Calculated properties

Calculations on rhombohedral In2Al5P7 [#160] with DFT-PBEsol yield an electron effective mass of 0.34 m0. With EAM (force field), we obtain for tetragonal ZrTa5Pt2 [#115] (remark: without LO-TO splitting) a top zone-centre optical mode of 273 cm-1.